First-principles data

Q: What does r²SCAN+D4 give for gamma-InSe (R3m) (-3% uniaxial strain along [0001])?
A: The E(ε) − E(0) is 2.534 meV atom⁻¹ and the uniaxial stress σ (positive in tension) is -0.925 GPa.

Q: What does DFT-PBEsol give for tetragonal Li2InAlTe4 (I-4)?
A: The hole effective mass mh* harmonically averaged over directions is 0.401 m0.